{"formula": "gas-phase conversion of WBr₃F₂ to WBr₂F₃ via protonolysis by HF with release of HBr", "xc": "ωB97X-D3(BJ)", "W-F distance (new bond in the first product) [Å]": 1.89, "W-F Mayer bond order (new bond in the first product)": 0.95, "Hirshfeld charge on the W in the first product [e]": 0.71, "H-Br distance (new bond in the second product) [Å]": 1.42, "H-Br Mayer bond order (new bond in the second product)": 0.99}